With r²SCAN+rVV10 with HSE06 band edges, we obtain for Fd-3m ZrMo2(111) on P-3m1 Ge2Sb2Te5(0001) (remark: this method failed a lab check: a barrier's change between two metals on one substrate) a Φ$_{Bn}$ of 0.16 eV and a Φ$_{Bp}$ of 0.17 eV.
With r²SCAN+rVV10 with HSE06 band edges, we obtain for I4/mmm Gd2BiO2(001) on I4/mmm Sr4P2O(001) (remark: this method failed a lab check: a barrier's change between two metals on one substrate; 4f levels left out) a Φ$_{Bn}$ of 1.23 eV and a Φ$_{Bp}$ of 0.68 eV.